Calculated properties

tetradymite-type Sb<sub>2</sub>SeTe<sub>2</sub>, Al<sub>Sb</sub> defect, 1 out of 14
functional: r²SCAN+SOC
remark: doubtful: it includes the strain energy of another functional's geometry
substitution energy: -1.1 eV

In<sub>4</sub>N<sub>3</sub>P (Pm), C<sub>N</sub> defect (site 2 of 3), 1 out of 12
functional: MACE-MPA-0+D3(BJ) (machine-learned potential)
substitution energy: 1.7 eV

Mo2Ga2C (P63/mmc), Sn substituting for Ga, 1 in 16
functional: LDA
remark: doubtful: it includes the strain energy of another functional's geometry
substitution energy: 0.3 eV

ordered Ga<sub>0.5</sub>Al<sub>0.5</sub>P<sub>0.25</sub>As<sub>0.75</sub> (Amm2), In<sub>Al</sub> defect (next to 2 As and 2 P), 1 out of 8
functional: optB88-vdW
remark: doubtful: it includes the strain energy of another functional's geometry
substitution energy: 1.0 eV

pyrite-type SnO<sub>2</sub>, Rh<sub>Sn</sub> defect, 1 out of 16
functional: PET-OMat-S (machine-learned potential)
substitution energy: 3.2 eV

HfNbTe<sub>4</sub> (hafnium niobium telluride) (P-3m1), Bi<sub>Nb</sub> defect, 1 out of 4
functional: rMS-RPBEl
remark: doubtful: it includes the strain energy of another functional's geometry
substitution energy: 1.7 eV

A15 Ti<sub>3</sub>Ir, Al<sub>Ti</sub> defect, 1 out of 24
functional: PET-OMat-S (machine-learned potential)
substitution energy: -0.3 eV

AsP (R-3m), S substituting for P, 1 in 26
functional: MACE-MPA-0 (machine-learned potential)
remark: doubtful: it includes the strain energy of another functional's geometry
substitution energy: 0.4 eV

SrSnO<sub>3</sub> (strontium tin oxide) (Imma), Ba<sub>Sr</sub> defect, 1 out of 6
functional: HSE06
remark: doubtful: it includes the strain energy of another functional's geometry
substitution energy: 0.2 eV

GaS (gallium sulfide) (R-3m), Te<sub>Ga</sub> defect, 1 out of 14
functional: optB88-vdW
remark: doubtful: it includes the strain energy of another functional's geometry
substitution energy: 3.6 eV

Pt6AuSn (P4/mmm), Cu substituting for Au, 1 in 4
functional: r²SCAN
substitution energy: -0.6 eV

Zn8S5Se3 (Pmm2), Br substituting for Se (site 2 of 2), 1 in 6
functional: PBEsol
substitution energy: 1.5 eV

T-YNbO<sub>4</sub>, Sb<sub>Y</sub> defect, 1 out of 8
functional: r²SCAN+rVV10+SOC
remark: doubtful: the cell's symmetry or starting geometry may have kept it from a lower structure
substitution energy: 8.0 eV

intermetallic SrMg<sub>5</sub>Zn<sub>2</sub> (Immm), Cu<sub>Mg</sub> defect (10-fold site), 1 out of 15
functional: r²SCAN
substitution energy: 0.4 eV

Ga3AlSb4 (Pm), Ni substituting for Al, 1 in 4
functional: HSE06
remark: doubtful: the cell isn't fully relaxed
substitution energy: 1.3 eV

intermetallic SrMgZn (P-6m2), Cd<sub>Zn</sub> defect, 1 out of 12
functional: r²SCAN+D3(BJ)
substitution energy: -0.3 eV